Calculated properties

a-In<sub>2</sub>O<sub>3</sub>, O atom (bonded to 4 In; 2.95 Å from the defect) at an O vacancy (charge +2; the missing O was bonded to 4 In; nearest metals In at 2.0 Å, In at 2.4 Å, In at 2.5 Å, In at 2.7 Å and In at 3.2 Å)
functional: LAK on r2SCAN geometries
remark: such values missed their lab check; a learned potential made the glass; includes a lasting rearrangement of the glass
¹⁷O quadrupolar coupling constant C_Q: -1.79 MHz

amorphous InGaZnO4 of low density (5.53 g/cm³), O atom (bonded to 1 In, 2 Ga and 1 Zn; 3.73 Å from the defect) at an O vacancy (charge 0; the missing O was bonded to 1 In and 2 Ga; nearest metals Ga at 1.6 Å, In at 1.7 Å, Ga at 2.5 Å, Zn at 3.0 Å and Ga at 3.5 Å)
functional: HSE06 on r2SCAN geometries
remark: such values missed their lab check; a learned potential made the glass
¹⁷O quadrupolar coupling constant C_Q: 2.12 MHz

a-In-Zn-O (cation ratio In:Zn = 1:1), O atom (bonded to 2 In and 2 Zn; 3.57 Å from the defect) at an O vacancy holding one H (charge +1; as H on metal; the missing O was bonded to 4 In; nearest metals In at 2.1 Å, In at 2.1 Å, In at 2.4 Å, In at 2.5 Å and In at 3.6 Å)
functional: HSE06 on r2SCAN geometries
remark: such values missed their lab check; a learned potential made the glass; the sign means little, as η is near 1
¹⁷O quadrupolar coupling constant C_Q: 3.42 MHz

a-InGaZnO (In:Ga:Zn = 2:2:1), O atom (bonded to 1 Ga and 2 Zn; 3.84 Å from the defect) at interstitial H (charge +1; as a hydroxyl; nearest metals Ga at 2.5 Å, Ga at 2.5 Å, In at 2.6 Å, Ga at 2.7 Å and In at 3.1 Å)
functional: r2SCAN
remark: such values missed their lab check; a learned potential made the glass
¹⁷O quadrupolar coupling constant C_Q: 5.31 MHz
asymmetry η<sub>Q</sub> of the quadrupole coupling tensor: 0.63